We ran GGA-PBEsol on scheelite-type NaO4I (space group I41/a) (+0.5% biaxial strain in the (001) plane) and found that its strain normal to the (001) plane is -0.368 %.
We ran GGA-PBEsol on tetragonal MnVBaP₂ (space group I4̄m2) (under biaxial strain of -2.25% in the (001) plane) and found that its strain normal to the (001) plane is 2.240 %.